DFT results

When AuMnZn2 in #216 is calculated with DFT (r2SCAN), the sizes of spin moments (with spin-orbit coupling, Mn) is 3.94 μB and the net spin moment (with spin-orbit coupling) is 3.92 μB per formula unit.